First-principles data

1. CsUNbO6 [P2_1/c, monoclinic]: r²SCAN C46 -5.2 GPa
2. La5Ir2In2 [Cmce, orthorhombic]: r²SCAN In 5s orbital occupancy per atom 1.3, indium 5s band centre (filled states only, Fermi level at zero) -5.22 eV, In 5p orbital occupancy per atom 2.0, indium 5p band centre (filled states only, Fermi level at zero) -1.16 eV
3. Rh5Zn [P4/mmm]: r²SCAN mean Rh Bader volume 14.2 Å^3, mean Zn Bader volume 10.9 Å^3
4. GdNpCl6 [C2, monoclinic]: r2SCAN+rVV10 Gd 5d orbital occupancy per atom 1.6, Gd 4f orbital occupancy per atom 7.1, occupied Gd 4f band centre relative to the VBM -5.43 eV, Np 6d orbital occupancy per atom 1.6, Np 5f orbital occupancy per atom 4.2, occupied Np 5f band centre relative to the VBM -0.20 eV
5. LiNpI6 [P-31m, trigonal]: r2SCAN+rVV10 spacing between the uppermost valence band and the next one of like spin 0.11 eV
6. Bi2NiRuO8 [Cmmm, orthorhombic]: r2SCAN+U bismuth electric field gradient (V_zz) 20.2 ×10²¹ V/m², quadrupole asymmetry parameter for bismuth 0.70, abs(C_Q) for Bi 207 MHz, highest ν_NQR(Bi) 33.0 MHz, nickel electric field gradient (V_zz) -5.96 ×10²¹ V/m², quadrupole asymmetry parameter for nickel 0.10
7. MnSbS2Br [C2/m, monoclinic]: r2SCAN+rVV10 shifted to the HSE06 gap calculated absorption threshold measured from the band-gap energy 0.45 eV, direct-transition absorption onset at α = 10 × 10⁴ cm⁻¹ 3.01 eV, α_dir(589 nm) 0.00 per μm, photovoltaic efficiency limit of a 0.5 μm film from direct optical transitions 7.9 %
8. Sr3VSi2O8 [P-3m1]: r2SCAN+U vanadium electric field gradient (V_zz) -0.83 ×10²¹ V/m², quadrupole asymmetry parameter for vanadium 0.01, abs(C_Q) for V 1.04 MHz, highest ν_NQR(V) 0.224 MHz, silicon electric field gradient (V_zz) -2.99 ×10²¹ V/m², quadrupole asymmetry parameter for silicon 0.00
9. TiRu4Sn3 [I4/mmm, tetragonal]: r²SCAN (remark: metallic, and in good metals electrons carry most of the heat) bulk/shear modulus ratio 2.26, longitudinal speed of sound 5.60 km/s, speed of sound (transverse waves) 2.95 km/s, mean sound speed 3.30 km/s, θ_D 391 K, amorphous limit of the lattice thermal conductivity 1.0 W/m·K
10. C20H40CoN4O12 [P-1, triclinic]: HSE calculated band gap E_g 3.7 eV
11. Ac2Fe2Ge2N [C2/m]: r²SCAN Fermi-level density of states 0.24 per eV per atom
12. CsRbK2OCl2 [I4mm, tetragonal]: HSE calculated minimum direct energy gap 2.32 eV, calculated band-gap energy (incl. SOC) 2.31 eV
13. Rb2KTiOF5 [I4mm, tetragonal]: HSE calculated minimum direct energy gap 6.19 eV, calculated band-gap energy (incl. SOC) 6.18 eV
14. NaTl-type LiCd [Fd-3m, cubic]: r²SCAN CIELAB lightness L* 93, CIELAB red-green coordinate a* -14, CIE b* 59, C*_ab 61
15. CoPd12Cu6 [R-3, rhombohedral]: r²SCAN cobalt electric field gradient (V_zz) -1.13 ×10²¹ V/m², quadrupole asymmetry parameter for cobalt 0.87, abs(C_Q) for Co 11.5 MHz, highest ν_NQR(Co) 2.25 MHz, copper electric field gradient (V_zz) -0.60 ×10²¹ V/m², quadrupole asymmetry parameter for copper 1
16. Ti6RhIr [Cmmm]: r²SCAN unscreened free-electron (Drude) plasma energy 3.48 eV, minimum Drude plasma frequency over polarization directions 3.11 eV, energy of the lowest plasmon mode 13.21 eV, plasmonic quality factor −ε_1/ε_2 at 633 nm 0.10, percentage of solar radiation absorbed by an opaque slab 39 %, visible light transmission (VLT) through a 10 nm film 20 %